Compound, Space group, Method, Resistivity times mean free path along worst axis [×10⁻¹⁶ Ω m²]
rhombohedral Ni8Zr3Mg, "R3m, no. 160", DFT-r2SCAN, 31.2
monoclinic Ag2Pd4La3, "C2/m, no. 12", DFT-r2SCAN, 36.3
orthorhombic Ga3NiY, "Pnma, no. 62", DFT-r2SCAN, 51.9
monoclinic Al7Ag4Ca3, "C2/m, no. 12", DFT-r2SCAN, 25.7